First-principles data

Calculations on the surface reaction SiN(ads) → N(ads) + Si(ads) on Ru(10-15) with optB88-vdW//rev-vdW-DF2 (remark: not checked against measurements) yield a reaction energy (each species adsorbed separately) of -0.65 eV.

Calculations on the dissociation of adsorbed CH2CCCCH into adsorbed CHCCCCH and H on Mo(110) with RPBE//rev-vdW-DF2 (remark: not checked against measurements) yield a reaction energy (each species adsorbed separately) of -0.34 eV.